Simulation summary

At the r2SCAN+rVV10 level, (HBr)(HI) (space group Pmn21) shows a hole self-trapping energy of 0.22 eV and a depth of the hole polaron level of 1.26 eV.